DFT-r2SCAN gives the (110) surface of LaSO (Cmce) (10.7 Å film) an electron affinity of 1.60 eV. DFT-r2SCAN predicts that a free-standing 2D crystal of TaWReS$_{6}$ has an electron affinity of 4.54 eV. DFT-PBEsol gives the MgCd$_{3}$S$_{3}$Se (11-20) surface (P3m1) (film thickness 10.4 Å) an electron affinity of 4.17 eV. PBEsol+D3 predicts that the (010) surface of Lu2Si2O7 (P21/c) (5.3 Å film) has an electron affinity of 2.73 eV. TPSS gives the MgSnN$_{2}$ (110) surface (I-42d) (film thickness 5.1 Å) an electron affinity of 4.13 eV. DFT (LDA) gives the ordered Cd$_{0.25}$Hg$_{0.75}$Te (11-20) surface (R3m) (film thickness 11.5 Å) an electron affinity of 4.36 eV. DFT-r2SCAN gives the (100) surface of BaCa4Te5 (C2/m) (13.1 Å film) an electron affinity of 3.49 eV. DFT-HSE06 gives the FrLiMgTe$_{2}$ (100) surface (I-4m2) (film thickness 11.5 Å) (remark: doubtful: the cells may differ in a second way, such as a distortion that only some of them made, so their differences needn't come from the stated change) an electron affinity of 2.66 eV.